We ran r2SCAN+rVV10 on V5O4F2 (space group P-3m1) and found that its formation energy from the elements is -2.46 eV/atom.
When Ca2Fe3As4 (space group P2/c) is calculated with r2SCAN, the computed electronic band gap is 0.00 eV.